{"formula": "amorphous InGaZnO4 of low density (5.53 g/cm³)", "case": "Zn atom (bonded to 4 O; 2.83 Å from the defect) at interstitial H (charge +1; as a hydroxyl; nearest metals In at 2.5 Å, Zn at 2.6 Å, Zn at 2.8 Å, Ga at 2.9 Å and Zn at 3.2 Å)", "xc": "r2SCAN", "remark": "such values missed their lab check; a learned potential made the glass", "QCC C_Q for Zn-67 [MHz]": -19.7, "electric field gradient asymmetry parameter": 0.25}